{"compound": "4H-CSi", "system": "Al–F defect pair (Al_Si–F_i), most stable geometry for each charge state", "method": "HSE06", "remark": "not checked against measurements", "defect relaxation volume for q = 0 [Å³]": 12.6, "strain derivative of the formation energy in charge state 0 under tensile biaxial strain in the (001) plane [meV/%]": -183, "strain sensitivity of the defect formation energy under [100] uniaxial tensile stress, signed minimum over orientations (q = 0) [meV/%]": -74, "highest slope of formation energy vs. tensile strain among defect orientations, uniaxial stress along [100], charge 0 [meV/%]": -69}
{"compound": "transition state for conversion of W(NH2)2Cl4 and NH3 into W(NH2)3Cl3 and HCl by homogeneous vapor-phase protonolysis", "system": "2-step reaction in the singlet state, step 1", "method": "ωB97X-D3(BJ)", "abs(ν_imag) [cm^-1]": 75, "sum of Hirshfeld charges on the atoms of the first reactant [e]": -0.22}
{"compound": "MgO", "space_group": "Fm-3m", "system": "interstitial He, in the lowest form on its migration path", "method": "r²SCAN", "remark": "not checked against measurements", "defect relaxation volume for q = 0 [Å³]": 6.6}
{"compound": "reaction of H3O⁺(aq) with the SiO2 model cluster SiF3-OSi(OH)3 that hydrolyzes the Si–O bond", "system": "6 additional explicit water molecules, 1 M etchant, associative mechanism", "method": "PBE0-D3(BJ)/SMD//B3LYP-D4", "remark": "this method missed its lab check; no saddle was found, so a constrained structure stands in for it; probably too high, as the hydronium must stay beside the bond", "free energy of TS1 (Si–O formation with H transfer) relative to the isolated reactants at 25 °C [kJ mol⁻¹]": 33.0}
{"compound": "C diffusion along the coincidence interface of Ru(0001) with N-terminated wurtzite AlN(000-1)", "system": "4:3 heterointerface supercell, azimuthal angle 30°, misfit strain of 0.5% and 0.5% accommodated in AlN", "method": "PBEsol", "remark": "the same calculation in r2SCAN missed its lab check; an idealized interface", "substitutional carbon energy relative to the most stable carbon state there [eV]": 0.82, "energy of interstitial C above the most favourable C configuration there [eV]": 0.00}
{"compound": "Si3Ti5", "space_group": "P63/mcm", "system": "H at an interstitial site, H absorbed from H2 gas into its preferred site, coordinated to 6 Ti", "method": "r²SCAN", "remark": "not checked against measurements", "heat of solution without zero-point correction [eV]": -0.62, "dissolution energy including zero-point vibrational energy [eV]": -0.62}
{"compound": "ordered Hf0.5Zr0.5O2", "space_group": "Pc", "system": "F–Y defect pair (F_O–Y_Hf), polar orthorhombic phase, Hf and Zr in alternate (001) planes, charge -1, spin 1/2, on the O site with 1 Hf and 2 Zr at a mean 2.11 Å, about C1 symmetry, nucleus: F with 2 Zr at 2.18 to 2.23 Å and 1 Y at 2.32 Å, part of the defect, 2.18 Å from the atom with the most spin", "method": "DD-PBE0 on HSE06 geometries", "remark": "this charge is never the stable one", "¹⁹F isotropic hfc constant [MHz]": -2.71, "anisotropic ¹⁹F hyperfine constant b (A∥ = a + 2b) [MHz]": 7.37, "spin density integrated over the atom's Voronoi cell [electrons]": 0.015}
{"compound": "InAlP2", "space_group": "P-4m2", "system": "Pb on Al's site", "method": "r²SCAN", "Bader charge on Pb for defect charge state q = +1 [e]": 0.78, "Bader charge on Pb for defect charge state q = 0 [e]": 0.73, "Bader charge on Pb for defect charge state q = -1 [e]": 0.69}